Simulation summary

Al3Co (Pm-3m) / optB88-vdW / theoretical bandgap energy 0.00 eV
NiMoP2 (P63/mmc) / r2SCAN meta-GGA / electronic density of states near the Fermi level (within about 0.2 eV) 0.257 states/eV per atom
ordered Hf0.5Zr0.5Se2 (C2/m) / PET-OMAD-S+D3(BJ) (machine-learned potential) / cell volume per atom 22.6 Å³ per atom
Ba2TiNbS6 (P-3m1) / MACE-MPA-0 (machine-learned potential) / ΔHf -1.56 eV/atom